Simulation summary

Task: estimate the r2SCAN+U result for perovskite LaNiO₃ (space group R3̄c) (absolute temperature 300 K) (remark: metallic, and in good metals electrons carry most of the heat; the lattice part leaves out scattering by electrons, so may be too high).
Answer: lattice thermal conductivity 3.6 W/(m K), isotopically pure lattice thermal conductivity 3.6 W/(m K), lattice thermal conductivity in 100 nm grains 3.3 W/(m K), lattice thermal diffusivity 1.2 mm²/s, isochoric heat capacity 3.01 MJ/(m³ K) and heat capacity weighted anharmonic linewidth percent of frequency 3.7

Task: estimate the r²SCAN result for EuS₃Zr (space group Pnma) (absolute temperature 600 K).
Answer: lattice thermal conductivity (a) 1.2 W/(m K), lattice thermal conductivity (b) 1.1 W/(m K) and lattice thermal conductivity (c) 1.1 W/(m K)

Q: What does r²SCAN give for GeSi₂Sn (space group I4̄2d) (absolute temperature 600 K)?
A: The lattice thermal conductivity is 25 W/(m K), the isotopically pure lattice thermal conductivity is 28 W/(m K), the lattice thermal conductivity in 100 nm grains is 9.3 W/(m K), the lattice thermal diffusivity is 15 mm²/s, the isochoric heat capacity is 1.66 MJ/(m³ K) and the heat capacity weighted anharmonic linewidth percent of frequency is 0.51.

Task: estimate the r²SCAN result for Be₂S₃Zn (space group Fdd2) (absolute temperature 600 K).
Answer: lattice thermal conductivity 8.5 W/(m K), isotopically pure lattice thermal conductivity 8.6 W/(m K), lattice thermal conductivity in 100 nm grains 3.9 W/(m K), lattice thermal diffusivity 3.5 mm²/s, isochoric heat capacity 2.43 MJ/(m³ K) and heat capacity weighted anharmonic linewidth percent of frequency 1.5

Q: What does r2SCAN+U give for BaCo(PO4)2 (space group R-3) (at 600 K)?
A: The lattice thermal conductivity is 3.0 W/(m K), the isotopically pure lattice thermal conductivity is 3.0 W/(m K), the lattice thermal conductivity in 100 nm grains is 2.6 W/(m K), the lattice thermal diffusivity is 1.0 mm²/s, the isochoric heat capacity is 2.98 MJ/(m³ K) and the heat capacity weighted anharmonic linewidth percent of frequency is 3.5.

Task: estimate the r2SCAN+U result for Sc2AlMoO6 (space group R3) (at 600 K).
Answer: lattice thermal conductivity 5.9 W/(m K), isotopically pure lattice thermal conductivity 5.9 W/(m K), lattice thermal conductivity in 100 nm grains 4.4 W/(m K), lattice thermal diffusivity 1.7 mm²/s, isochoric heat capacity 3.51 MJ/(m³ K) and heat capacity weighted anharmonic linewidth percent of frequency 2.9

Q: What does r²SCAN give for NaS₂Sm (space group R3̄m) (absolute temperature 600 K)?
A: The lattice thermal conductivity is 1.7 W/(m K), the isotopically pure lattice thermal conductivity is 1.7 W/(m K), the lattice thermal conductivity in 100 nm grains is 1.4 W/(m K), the lattice thermal diffusivity is 1.0 mm²/s, the isochoric heat capacity is 1.72 MJ/(m³ K) and the heat capacity weighted anharmonic linewidth percent of frequency is 6.1.

Task: estimate the r²SCAN result for wurtsalt N₂ZnZr (space group P3m1) (absolute temperature 300 K).
Answer: lattice thermal conductivity 8.0 W/(m K), isotopically pure lattice thermal conductivity 8.2 W/(m K), lattice thermal conductivity in 100 nm grains 5.7 W/(m K), lattice thermal diffusivity 3.0 mm²/s, isochoric heat capacity 2.64 MJ/(m³ K) and heat capacity weighted anharmonic linewidth percent of frequency 3.4